Calculated properties

HgBa$_{2}$CuO$_{4}$ (space group P4/mmm), neutral Cu on the Hg site (CuHg), calculated in a cell of 32 atoms by PBEsol (remark: doubtful) => mean density of states in a window of roughly ±0.4 eV centred on E$_{F}$ 0.231 states/eV per atom